AgGaS₂ [P3m1, no. 156], [11-20] axis strained uniaxially by +3% by DFT-r2SCAN (remark: doubtful: the cells may differ in a second way, such as a distortion that only some of them made, so their differences needn't come from the stated change) -> mean electron mass 0.47 electron masses
CsTlLi₂Br₄ [I-42m, no. 121] by DFT-PBEsol -> mean electron mass 0.54 electron masses
HfSn₄S₈Se₂ [C2/m, no. 12], +3% equibiaxial strain in (001) by HSE06+D3(BJ) -> calculated band gap 1.5 eV
C₆H₁₈Br₂N₂Pd [C2/m, no. 12] by r2SCAN+rVV10 -> mean distance from the Br site to its 3 nearest neighbours 2.514 Å
Nb₂Ir₂GaBi [I-42d, no. 122], constrained to the Nb₂Co₂GaBi lattice by HSE12s -> elastic Debye temperature 346.8 K
MgPb₃TeS₂Se [P1, no. 1], at a pressure of 1.5 GPa by DFT-r2SCAN -> calculated smallest direct gap 1.322 eV
Mg4N2Se [Cmcm] by PET-OMat-S (machine-learned potential) (remark: without LO-TO splitting) -> top optical phonon 591 cm⁻¹
Hf2Te [C2/m], +2% biaxial strain in the (001) plane by DFT-r2SCAN -> longest distance from Hf to its first shell of neighbours 3.827 Å, strain normal to the (001) plane -1.428 %
La₂Mn₂CGa₂ [C2/m, no. 12] by DFT-PBEsol -> density 6.956 g/cm³, mean distance to the nearest neighbour 2.258 Å, lattice constant a 11.10 Å, lattice constant b 4.097 Å, lattice constant c 7.345 Å, β of the conventional cell 129.6 °
CoNi5Si3 [I-4m2], on the lattice of CoPt5Si3 by DFT-r2SCAN -> bulk modulus 63 GPa
PbSiGe₂ [Pmm2, no. 25], constrained to the SnSiGe₂ lattice by DFT-r2SCAN -> elastic Debye temperature 280.1 K
NbRuN [P4/nmm, no. 129] by r2SCAN+rVV10 -> calculated band gap 0.0 eV
BaSr₂MgTe₄ [P2/m, no. 10], ordered P2/m structure with 46% unlike-atom pairs by DFT-HSE06 -> volume 36 Å³ per atom
Co5Mn2 [C2/m], on the lattice of Co5Pd2 by DFT-r2SCAN -> net moment 2.3 μB per atom
Sr₂OsBiO₆ [R-3, no. 148] by MACE-MPA-0 (machine-learned potential) -> elastic constant C44 33.51 GPa, Poisson's ratio (Hill average) 0.359, longitudinal speed of sound in a polycrystal 4.825 km/s, transverse speed of sound in a polycrystal 2.263 km/s, elastic Debye temperature 308.5 K
SnPbSeTe [P4/nmm, no. 129], +0.75% equibiaxial strain in (001) by rev-vdW-DF2 -> volume 31 Å³ per atom